First-principles data

amorphous SiO2 with a surface OH density of 4.1 nm⁻², C atom (in a molecule with no bond to the surface; bonded to 2 H, C and Si) of intact adsorbed Si(nPr)(OMe)3, surface concentration Γ = 0.69 nm⁻² by HSE06 ΔSCF on r2SCAN+rVV10 geometries (remark: its lab check passed, but had no case like this; one small patch, and a learned potential made the glass; the surface is metastable, as it has a lower form) -> core-level C 1s binding energy (from the vacuum level of the adsorbate-free surface, calibrated to one measured line) 289.57 eV